Within PBEsol, Y₃PdZn₃Ge₂ (space group P6̄2m, #189) (remark: without LO-TO splitting) is found to have a highest phonon wavenumber at q = 0 (without LO–TO splitting) of 220 1/cm.